First-principles data

With rVV10, we obtain for a neutral O vacancy (site 1 of 4) in MgSn2ZnO4 (Pm) (32-atom cell, from the pure elements) a formation energy of 4.26 eV. With r2SCAN+D3(BJ), we obtain for ordered In₀.₈₇₅Ga₀.₁₂₅Se (#8) a volume of 28.9 Å³ per atom. With PET-OMat-S (machine-learned potential), we obtain for ordered Y₂NiSi₁.₅Ge₀.₅ (#8) a bulk modulus of 95 GPa. Calculations on a Ta₃Mo₂(110) slab (#139) (9.1 Å film) with PET-MAD-S 1.6 (machine-learned potential) yield a surface energy of 2.88 J/m².